Computed values

interstitial H near the interface of amorphous SiO2 on β-Ga2O3(010), 1.6 Å into the amorphous SiO2 from interface 2, bonded to 1 O at charge +1, bonded to 1 Ga at charge -1 by HSE06 hybrid DFT (remark: one site in one model; one charge is only metastable; the H stays a proton, with its electrons on the stack's own atoms; this method missed its lab check) → ε(+1/0) − E<sub>VBM</sub>(β-Ga<sub>2</sub>O<sub>3</sub>) 4.40 eV, transition level below conduction band of β-Ga2O3 (+1/0) -0.21 eV, +1/0 trap level above the valence band edge of amorphous SiO<sub>2</sub> 4.20 eV, trap depth below the conduction band of amorphous SiO<sub>2</sub>, +1/0 transition 3.27 eV
CH2CH2OH adsorbed on Ru(0001) precovered with 1.3 cod per nm², 1.59 nm² cell, cod: 1,5-cyclooctadiene by RPBE//rev-vdW-DF2 (remark: the same calculation in rev-vdW-DF2 missed its lab check on clean surfaces) → formation energy relative to CH<sub>4</sub>(g), H<sub>2</sub>O(g) and H<sub>2</sub>(g) 2.78 eV
6-layer WSe<sub>2</sub> with stacking sequence AbA-BcB-AbA-BcB-CaC-BcB, stacking listed bottom to top, anions in uppercase by DFT-LDA (remark: not checked against measurements) → change in average atomic-site electrostatic potential from layer 1 to layer 2 (numbered from the bottom up) -49.8 mV, change in average atomic-site electrostatic potential from layer 2 to layer 3 (numbered from the bottom up) 60.7 mV, change in average atomic-site electrostatic potential from layer 3 to layer 4 (numbered from the bottom up) -63.5 mV, change in average atomic-site electrostatic potential from layer 4 to layer 5 (numbered from the bottom up) -62.5 mV, change in average atomic-site electrostatic potential from layer 5 to layer 6 (numbered from the bottom up) 49.6 mV
Mn_6 cluster supported on a MoTe<sub>2</sub> monolayer, adsorbed without reacting with the surface by rev-vdW-DF2 (remark: the same calculation in r2SCAN+rVV10 missed its lab check; rests on an intact structure that is metastable against reacting with the surface; its magnetic state differs between methods) → E(heaped or upright) − E(flat-lying) -0.74 eV
reaction cyclo[C(CH3)CH2CH2CHCH]* → MeCpH* + H* on Si-terminated ZrSi2(021) (axes c < a < b), MeCpH: 1-methylcyclopentadiene by optB88-vdW//rev-vdW-DF2 (remark: not checked against measurements) → reaction energy E<sub>rxn</sub>, non-interacting separate adsorbates -0.05 eV
non-crystalline In-Zn oxide of metal composition In:Zn = 1:3, O atom (of those within 4 Å) whose 1s level changes most at an O vacancy (charge 0) by r2SCAN meta-GGA (remark: such values missed their lab check; a learned potential made the glass; most sites may ionize in a larger cell; some sites aren't minima in HSE06; some sites include a lasting rearrangement of the glass) → ¹⁷O C_Q magnitude (mean of 27 sites) 2.58 MHz, minimum magnitude of the ¹⁷O quadrupolar coupling constant C_Q over 27 sites 0.86 MHz, ¹⁷O C_Q magnitude (max of 27 sites) 4.23 MHz, SD (1σ) of abs(C_Q) for ¹⁷O over 27 sites 0.77 MHz, mean magnitude of the ¹⁷O quadrupolar coupling constant C_Q over the 3 sites coordinated by 2 In and 2 Zn 3.27 MHz, mean magnitude of the ¹⁷O quadrupolar coupling constant C_Q over the 4 sites coordinated by 3 In and 1 Zn 2.79 MHz
m-HfO<sub>2</sub>, silicon–tantalum defect pair (Si<sub>Hf</sub>–Ta<sub>Hf</sub>), charge 0, C1 symmetry, local vibrational mode: the highest of 2, mainly a stretch of O-Si by r2SCAN meta-GGA → squared amplitude of the normalised mass-weighted eigenvector on one O atom at a distance of 1.67 Å from the defect Si 0.68, kinetic energy distribution (KED) fraction for the Si atom in the defect 0.15, squared amplitude of the normalised mass-weighted eigenvector on one O atom at a distance of 1.70 Å from the defect Si 0.07
perovskite BaTiO<sub>3</sub> with 1 La and 1 K co-substituted on the Ba site in 8 formula units, lowest-energy configuration found, relaxed at zero stress, space group Cm, pseudocubic axes a ≤ b ≤ c, single domain, clamped, 0 K by DFT-LDA (remark: the same calculation in r2SCAN+rVV10 missed its lab check; functionals disagree over twofold along one direction; the cell is polar, so this may be a frozen ferroelectric's response) → average static dielectric constant 160, static relative permittivity along the a axis 173, static ε<sub>r</sub> along b 173, static dielectric constant along c 134